r2SCAN+rVV10 run on pristine amorphous Al2O3, etch step *Al + *OH + HCl(g) → *Al-Cl + H2O(g) (HCl turning OH into H2O; once the site has reacted with 1 HCl), at a site with one Al that starts bonded to O at 1.78, O at 1.79, O at 1.86, O at 1.89 and O at 1.90 Å, 1.11 nm² cell (remark: one patch of a glass that a learned potential made) finished: Al-Cl distance at the transition state (a bond that the reaction forms) = 2.45 Å, O-H distance at the transition state (a bond that the reaction forms) = 1.24 Å, chlorine–hydrogen separation in the transition state for the bond that breaks = 1.53 Å, O-Al distance at the TS (shorter of the two bonds cleaved) = 1.84 Å, transition-state O-Al bond length, longer of the two bonds broken = 2.26 Å, TS imaginary frequency (lower bound) = 309 cm-1